We ran r2SCAN meta-GGA on CsLu(BH4)4 [I41/a] and found that its electric field gradient Vzz at Cs is -2.30 ×10²¹ V/m², its EFG asymmetry (Cs) is 0.00, its magnitude of the Cs quadrupole coupling constant is 0.190 MHz, its highest Cs NQR frequency is 0.041 MHz, its electric field gradient Vzz at Lu is 2.67 ×10²¹ V/m² and its EFG asymmetry (Lu) is 0.00. When chromium manganese phosphide (CrMnP2) [Pmn21] is calculated with r2SCAN meta-GGA, the B0 is 72 GPa.